Simulation summary

When an O atom (bonded to 1 In and 2 Ga at 1.85 to 2.08 Å) in amorphous InGaZnO4 quenched at 270 K/ps (sample 8, generated by quenching, no defect introduced) is calculated with r²SCAN (remark: such values missed their lab check; a learned potential made the glass), the quadrupole coupling C_Q of ¹⁷O is 5.51 MHz and the field-gradient asymmetry η is 0.23.
When an O atom (bonded to 3 Ga; to 4 Ga without the defect; 3.52 Å from the defect) at interstitial H (charge -1; as a hydroxyl; nearest metals Ga at 2.0 Å, Ga at 2.5 Å, Ga at 2.5 Å, Ga at 3.1 Å and Ga at 3.7 Å) in am-Ga2O3 is calculated with HSE06 on r2SCAN geometries (remark: such values missed their lab check; a learned potential made the glass; metals trap two of the electrons, and in HSE06 such forms are almost never as stable as charge +1), the quadrupole coupling C_Q of ¹⁷O is 3.97 MHz.
We ran HSE06 on r2SCAN geometries on an O atom (bonded to 3 In and 1 Ga at 2.09 to 2.27 Å) in amorphous In-Ga-Zn oxide (In:Ga:Zn = 2:1:2) (defect-free, quenched sample 1) (remark: such values missed their lab check; a learned potential made the glass) and found that its quadrupole coupling C_Q of ¹⁷O is 4.09 MHz.
We ran HSE06 on r2SCAN geometries on an O atom (bonded to 1 In and 3 Ga at 1.87 to 2.30 Å) in a-In-Ga-O (cation ratio In:Ga = 1:1) (sample 2, generated by quenching, no defect introduced) (remark: such values missed their lab check; a learned potential made the glass) and found that its quadrupole coupling C_Q of ¹⁷O is 3.37 MHz.
When an O atom (bonded to 3 In at 2.03 to 2.10 Å) in amorphous mixed oxide of indium, gallium and zinc in the atomic proportions 3:1:2 (sample 5, generated by quenching, no defect introduced) is calculated with r²SCAN (remark: such values missed their lab check; a learned potential made the glass), the quadrupole coupling C_Q of ¹⁷O is 5.49 MHz and the field-gradient asymmetry η is 0.40.
We ran LAK on r2SCAN geometries on an O atom (bonded to 3 In; 3.41 Å from the defect) at an O vacancy (charge 0; the missing O was bonded to 4 In; nearest metals In at 1.8 Å, In at 2.2 Å, In at 2.3 Å, In at 2.5 Å and In at 3.7 Å) in amorphous mixed oxide of indium, gallium and zinc in the atomic proportions 5:1:3 (remark: such values missed their lab check; a learned potential made the glass) and found that its quadrupole coupling C_Q of ¹⁷O is 5.65 MHz.
We ran HSE06 on r2SCAN geometries on an O atom (bonded to 1 In and 2 Ga; 3.36 Å from the defect) at an O vacancy (charge 0; the missing O was bonded to 2 In and 1 Ga; nearest metals In at 2.2 Å, In at 2.3 Å, Ga at 2.9 Å, In at 3.0 Å and Zn at 3.4 Å) in amorphous mixed oxide of indium, gallium and zinc in the atomic proportions 2:3:1 (remark: such values missed their lab check; a learned potential made the glass; it may ionize in a larger cell; the sign means little, as η is near 1) and found that its quadrupole coupling C_Q of ¹⁷O is -5.37 MHz.
We ran r²SCAN on an O atom (bonded to 4 Zn at 1.94 to 2.02 Å) in amorphous mixed oxide of indium, gallium and zinc in the atomic proportions 1:3:6 (sample 4, generated by quenching, no defect introduced) (remark: such values missed their lab check; a learned potential made the glass) and found that its quadrupole coupling C_Q of ¹⁷O is -2.21 MHz and its field-gradient asymmetry η is 0.74.
We ran HSE06 on r2SCAN geometries on an O atom (bonded to 3 In and 1 Ga; 3.99 Å from the defect) at interstitial H (charge -1; as H on metal; nearest metals Zn at 1.7 Å, Zn at 1.8 Å, In at 2.6 Å, In at 2.9 Å and Ga at 3.0 Å) in amorphous mixed oxide of indium, gallium and zinc in the atomic proportions 5:1:6 (remark: such values missed their lab check; a learned potential made the glass; usually not the lowest form at this charge) and found that its quadrupole coupling C_Q of ¹⁷O is -4.86 MHz.
We ran r2SCAN with semicore states on an O atom (bonded to 3 Ga at 1.84 to 1.89 Å) in amorphous mixed oxide of indium, gallium and zinc in the atomic proportions 2:2:1 (sample 6, generated by quenching, no defect introduced) (remark: such values missed their lab check; a learned potential made the glass) and found that its quadrupole coupling C_Q of ¹⁷O is 4.69 MHz.
We ran HSE06 on r2SCAN geometries on an O atom (bonded to 1 In and 3 Zn; 3.44 Å from the defect) at an O vacancy holding one H (charge -1; as H on metal; the missing O was bonded to 4 Zn; nearest metals Zn at 1.1 Å, Zn at 1.6 Å, Zn at 2.2 Å, Zn at 3.2 Å and Zn at 3.3 Å) in amorphous mixed oxide of indium, gallium and zinc in the atomic proportions 1:1:4 (remark: such values missed their lab check; a learned potential made the glass; metals trap two of the electrons, and in HSE06 such forms are almost never as stable as charge +1; includes a lasting rearrangement of the glass) and found that its quadrupole coupling C_Q of ¹⁷O is 2.74 MHz.
We ran r2SCAN with semicore states on an O atom (bonded to 2 In and 2 Ga at 1.84 to 2.41 Å) in a-In-Ga-O (cation ratio In:Ga = 3:1) (sample 4, generated by quenching, no defect introduced) (remark: such values missed their lab check; a learned potential made the glass) and found that its quadrupole coupling C_Q of ¹⁷O is -3.36 MHz.
We ran HSE06 on r2SCAN geometries on an O atom (bonded to 3 In at 2.07 to 2.13 Å) in amorphous mixed oxide of indium, gallium and zinc in the atomic proportions 4:1:1 (sample 2, generated by quenching, no defect introduced) (remark: such values missed their lab check; a learned potential made the glass) and found that its quadrupole coupling C_Q of ¹⁷O is 4.23 MHz.
When an O atom (bonded to 3 Ga; 2.55 Å from the defect) at an O vacancy (charge +2; the missing O was bonded to 2 In and 2 Ga; nearest metals In at 2.1 Å, Ga at 2.4 Å, Ga at 2.5 Å, In at 2.5 Å and Ga at 3.6 Å) in a-In-Ga-O (cation ratio In:Ga = 1:2) is calculated with LAK on r2SCAN geometries (remark: such values missed their lab check; a learned potential made the glass), the quadrupole coupling C_Q of ¹⁷O is 3.78 MHz.
We ran LAK on r2SCAN geometries on an O atom (bonded to 2 Ga and 1 Zn; 3.84 Å from the defect) at an O vacancy holding two H (charge +2; as one H on metal and a hydroxyl; the missing O was bonded to 1 In, 1 Ga and 2 Zn; nearest metals Ga at 1.7 Å, Zn at 2.1 Å, Zn at 2.3 Å, In at 2.8 Å and Ga at 3.5 Å) in amorphous mixed oxide of indium, gallium and zinc in the atomic proportions 1:3:2 (remark: such values missed their lab check; a learned potential made the glass) and found that its quadrupole coupling C_Q of ¹⁷O is 5.02 MHz.
When an O atom (of a hydroxyl; neighbours In at 2.09 Å (which has 5 O), In at 2.17 Å (6 O); H at 0.980 Å; 0.98 Å from the defect) at interstitial H (charge +1; as a hydroxyl; nearest metals Zn at 2.3 Å, In at 2.6 Å, In at 2.8 Å, In at 2.9 Å and Zn at 3.2 Å) in a-In-Zn-O (cation ratio In:Zn = 1:2) is calculated with LAK on r2SCAN geometries (remark: such values missed their lab check; a learned potential made the glass; the sign means little, as η is near 1), the quadrupole coupling C_Q of ¹⁷O is 6.05 MHz and the field-gradient asymmetry η is 0.92.
When an O atom (bonded to 3 In and 1 Zn; 3.00 Å from the defect) at interstitial H (charge +1; as a hydroxyl; nearest metals Zn at 2.3 Å, In at 2.6 Å, In at 2.6 Å, Zn at 2.6 Å and In at 2.9 Å) in a-In-Zn-O (cation ratio In:Zn = 2:1) is calculated with HSE06 on r2SCAN geometries (remark: such values missed their lab check; a learned potential made the glass), the quadrupole coupling C_Q of ¹⁷O is -2.87 MHz.
We ran r²SCAN on an O atom (bonded to 4 Zn; 2.07 Å from the defect) at an O vacancy holding two H (charge +2; as one H on metal and a hydroxyl; the missing O was bonded to 4 Zn; nearest metals Zn at 2.1 Å, Zn at 2.2 Å, Zn at 2.3 Å, Zn at 2.8 Å and Zn at 3.7 Å) in a-Ga-Zn-O (cation ratio Ga:Zn = 1:5) (remark: such values missed their lab check; a learned potential made the glass) and found that its quadrupole coupling C_Q of ¹⁷O is -3.48 MHz and its field-gradient asymmetry η is 0.45.
When an O atom (neighbours Ga at 1.91 Å (which has 5 O), Zn at 2.08 Å (4 O), Zn at 2.09 Å (4 O), In at 2.21 Å (6 O); 2.25 Å from the defect) at an O vacancy (charge +2; the missing O was bonded to 1 In, 1 Ga and 2 Zn; nearest metals Zn at 1.7 Å, In at 2.3 Å, Ga at 2.5 Å, Zn at 3.1 Å and Zn at 3.3 Å) in amorphous In-Ga-Zn oxide (In:Ga:Zn = 1:1:2) is calculated with HSE06 on r2SCAN geometries (remark: such values missed their lab check; a learned potential made the glass; includes a lasting rearrangement of the glass), the quadrupole coupling C_Q of ¹⁷O is -1.83 MHz and the field-gradient asymmetry η is 0.42.
We ran HSE06 on r2SCAN geometries on an O atom (bonded to 1 Ga and 3 Zn at 1.86 to 2.19 Å) in amorphous In-Ga-Zn oxide (In:Ga:Zn = 1:4:1) (defect-free, quenched sample 2) (remark: such values missed their lab check; a learned potential made the glass) and found that its quadrupole coupling C_Q of ¹⁷O is 3.74 MHz.
When an O atom (bonded to 4 In at 2.16 to 2.28 Å) in am-In2O3 (sample 2, generated by quenching, no defect introduced) is calculated with LAK on r2SCAN geometries (remark: such values missed their lab check; a learned potential made the glass), the quadrupole coupling C_Q of ¹⁷O is -2.70 MHz.
When an O atom (of a hydroxyl; neighbours Zn at 2.06 Å (which has 4 O), In at 2.23 Å (5 O), In at 2.42 Å (6 O); H at 0.978 Å; 0.98 Å from the defect) at interstitial H (charge +1; as a hydroxyl; nearest metals Zn at 2.5 Å, In at 2.7 Å, In at 2.8 Å, In at 3.2 Å and In at 3.2 Å) in amorphous mixed oxide of indium, gallium and zinc in the atomic proportions 2:1:1 is calculated with HSE06 on r2SCAN geometries (remark: such values missed their lab check; a learned potential made the glass), the quadrupole coupling C_Q of ¹⁷O is -5.73 MHz and the field-gradient asymmetry η is 0.16.
We ran HSE06 on r2SCAN geometries on an O atom (bonded to 1 In and 2 Ga; 3.94 Å from the defect) at an O vacancy (charge +2; the missing O was bonded to 1 In and 3 Ga; nearest metals In at 2.0 Å, Ga at 2.2 Å, Ga at 2.4 Å, Ga at 2.8 Å and Ga at 3.3 Å) in amorphous In-Ga oxide (In:Ga = 1:5) (remark: such values missed their lab check; a learned potential made the glass; includes a lasting rearrangement of the glass) and found that its quadrupole coupling C_Q of ¹⁷O is 5.23 MHz.
When an O atom (bonded to 2 In and 1 Ga; 3.67 Å from the defect) at an O vacancy (charge +2; the missing O was bonded to 1 In and 2 Ga; nearest metals Ga at 2.1 Å, In at 2.4 Å, Ga at 2.5 Å, Ga at 3.2 Å and Ga at 3.4 Å) in amorphous In-Ga-Zn oxide (In:Ga:Zn = 1:2:1) is calculated with HSE06 on r2SCAN geometries (remark: such values missed their lab check; a learned potential made the glass), the quadrupole coupling C_Q of ¹⁷O is 3.94 MHz.
When an O atom (bonded to 2 In and 1 Zn; to 3 In and 1 Zn without the defect; 1.51 Å from the defect) at interstitial H (charge +1; as a hydroxyl; nearest metals Zn at 2.2 Å, Zn at 2.6 Å, In at 2.6 Å, In at 2.7 Å and In at 2.8 Å) in amorphous In-Ga-Zn oxide (In:Ga:Zn = 4:2:3) is calculated with LAK on r2SCAN geometries (remark: such values missed their lab check; a learned potential made the glass), the quadrupole coupling C_Q of ¹⁷O is 3.67 MHz.
When an O atom (bonded to 4 In; 3.27 Å from the defect) at interstitial H (charge -1; as a hydroxyl; nearest metals In at 2.6 Å, In at 2.6 Å, In at 2.6 Å, In at 2.7 Å and In at 3.4 Å) in amorphous mixed oxide of indium, gallium and zinc in the atomic proportions 10:1:1 is calculated with LAK on r2SCAN geometries (remark: such values missed their lab check; a learned potential made the glass; it may ionize in a larger cell; metals trap two of the electrons, and in HSE06 such forms are almost never as stable as charge +1; the sign means little, as η is near 1), the quadrupole coupling C_Q of ¹⁷O is 2.28 MHz.